Calculated properties

According to r2SCAN meta-GGA, InSiS3 [P1] has a mass of sulfur liberated in step 1 relative to initial sample mass of 26.8 %.
At the r2SCAN meta-GGA level, Mg4HgS5 [I4/m] shows a mass of sulfur liberated in step 1 relative to initial sample mass of 7.0 %.
According to r2SCAN+rVV10, YPS4 [P-1] has a mass of sulfur liberated in step 1 relative to initial sample mass of 32.3 %.
According to r2SCAN meta-GGA, CuHg2GaS4 [I-42m] has a mass of sulfur liberated in step 1 relative to initial sample mass of 9.7 %.